Computed values

With SevenNet-l3i5 (machine-learned potential), we obtain for the neutral N_{i} defect in TaNbN [P4/nmm] (24-atom cell, from the pure elements) (remark: doubtful: it relaxed to a cell whose proportions differ from the given one's by over 8%) an E_f of -2.12 eV. With MS2, we obtain for HfNbCN [P3m1] (remark: doubtful: it includes the strain energy of another functional's geometry) a heat of formation of -1.10 eV per atom. Calculations on the (100) surface of rutile VO2 [P42/mnm] (11.3 Å film) with RPBE yield a work function Φ of 5.54 eV. In experiments on VO2 (P21/c), the work function is 4.81 eV. With GGA-PBE, we obtain for the (010) surface plane of ordered Hf0.5Ti0.5O2 [P21/m] (3.6 Å film) a calculated energy band gap of 3.75 eV. In experiments on Hf0.5Ti0.5O2 (orthorhombic, Pbcn), the optical gap is 3.42 eV (nanostructure, nanocrystalline sputtered film, allowed indirect transition, optical transmission).